First-principles data

HSE06 hybrid DFT predicts that P2 Pt1 Y1 (space group I-4m2, No. 119) has a frequency of the lowest Γ-point optical mode (negative values denote imaginary frequencies) of 111.9 1/cm.

HSE06 hybrid DFT gives Ag1 Fe1 Ni2 (space group R-3m, No. 166) a frequency of the lowest Γ-point optical mode (negative values denote imaginary frequencies) of 63.82 1/cm.

r2SCAN meta-GGA gives RbK4CuO2S (space group P4/mmm) a frequency of the lowest Γ-point optical mode (negative values denote imaginary frequencies) of 52.95 1/cm, a mean clamped-ion dielectric constant of 3.001 and a static refractive index n(0) averaged over directions of 1.732.

DFT (PBEsol) gives Cs1 K1 S1 Sb2 Se3 (space group P1, No. 1) (-2.25% biaxial strain in the (001) plane, other dimensions held) a frequency of the lowest Γ-point optical mode (negative values denote imaginary frequencies) of 25.86 1/cm, a mean clamped-ion dielectric constant of 6.178 and a static refractive index n(0) averaged over directions of 2.486.

DFT (PBEsol) gives Hf1 O6 Pt1 Sr2 (space group C2/m, No. 12) (remark: doubtful: two programs disagree under PBEsol) a frequency of the lowest Γ-point optical mode (negative values denote imaginary frequencies) of 63.36 1/cm.

MACE-MPA-0 (machine-learned potential) gives K1 Li1 O1 (space group I4/mmm, No. 139) a frequency of the lowest Γ-point optical mode (negative values denote imaginary frequencies) of 62.09 1/cm.

PET-OMat-S (machine-learned potential) predicts that B4 Ta3 (space group Immm, No. 71) has a frequency of the lowest Γ-point optical mode (negative values denote imaginary frequencies) of 140.6 1/cm.

r2SCAN meta-GGA predicts that As2 Mg1 O6 (space group P-31m, No. 162) has a frequency of the lowest Γ-point optical mode (negative values denote imaginary frequencies) of 196.1 1/cm.

r2SCAN+rVV10 gives W3MoSe8 (space group P-6m2) (+2.4% biaxial strain in the (0001) plane, other dimensions held) a frequency of the lowest Γ-point optical mode (negative values denote imaginary frequencies) of 13.71 1/cm.

DFT (PBEsol) gives Cd1 Mg3 O4 (space group Cmmm, No. 65) (at 15 GPa) a frequency of the lowest Γ-point optical mode (negative values denote imaginary frequencies) of 163.9 1/cm, a lattice thermal conductivity (κ_xx + κ_yy + κ_zz)/3 at 300 K of 17.00 W m-1 K-1 and an isotropic average of the lattice thermal conductivity tensor at 300 K in the absence of isotopic disorder of 17.85 W m-1 K-1.

HSE12 predicts that Ge2 La1 Pt2 (space group I4/mmm, No. 139) has a frequency of the lowest Γ-point optical mode (negative values denote imaginary frequencies) of -55.27 1/cm.

DFT (PBEsol) gives CsCl-type CoSi (space group Pm-3m, No. 221) (-0.75% biaxial strain in the (001) plane) a frequency of the lowest Γ-point optical mode (negative values denote imaginary frequencies) of 271.0 1/cm.